Calculated properties

According to r2SCAN+rVV10, the NaF(100)/cubic GaN(110) interface, coincidence cell 2 has a work of separation of 0.484 J/m², a shortest distance across of 1.97 Å and an interface dipole of -1.64 eV.
At the r2SCAN+rVV10 level, the TiO2(100) (P42/mnm)/SnO2(110) interface, coincidence cell 2 shows a work of separation of 1.41 J/m², a shortest distance across of 1.77 Å and an interface dipole of -0.00497 eV.
According to hybrid DFT (HSE06), Ca2HfGeO6 [P21/c] has a computed least direct gap of 6.40 eV and a computed band gap with spin-orbit coupling of 6.27 eV.
At the r2SCAN+rVV10 level, the InN(11-20)/AlNbO4(001) interface shows a work of separation of 0.905 J/m², a shortest distance across of 2.03 Å and an interface dipole of -0.458 eV.
According to DFT-PBEsol, C15 HfV2 [Fd-3m] has a shear modulus of 4 GPa and a Young's modulus of 13 GPa.
According to r2SCAN+rVV10 with HSE06 band edges, the NaI(100)/TiO2(100) (P42/mnm) interface has a valence offset (film less substrate) of 1.78 eV and a conduction offset (film less substrate) of 2.87 eV.
According to r2SCAN+rVV10 with HSE06 band edges, I41/amd YVO4(100) on Fm-3m PbTe(110) has a valence offset (film less substrate) of -3.75 eV and a conduction offset (film less substrate) of 0.320 eV.
According to r2SCAN+rVV10, the MoSe2(0001)/CdZnTe2(100) [zincblende (110)] interface has a work of separation of 0.220 J/m², a shortest distance across of 3.51 Å and an interface dipole of 0.0208 eV.
According to r2SCAN+rVV10, P-3m1 CaI2(0001) on P-3m1 Pd3P2S8(0001) has a work of separation of 0.0730 J/m², a shortest distance across of 3.53 Å and an interface dipole of 0.00787 eV.
At the r2SCAN+rVV10 level, Pm-3m KMgF3(100) on Fd-3m Ge(100) shows a work of separation of 0.512 J/m², a shortest distance across of 2.54 Å and an interface dipole of -0.898 eV.
At the DFT (r2SCAN) level, HfNF [Imma] shows a formation energy of -2.54 eV/atom.
At the a dielectric-dependent hybrid with spin–orbit coupling level, the SrTiO3/NaSbO3 heterojunction grown on LaAl0.75Ga0.25O3(001) (remark: this method failed a lab check: barrier for electrons) shows an electron barrier from the first layer into the second of -0.913 eV.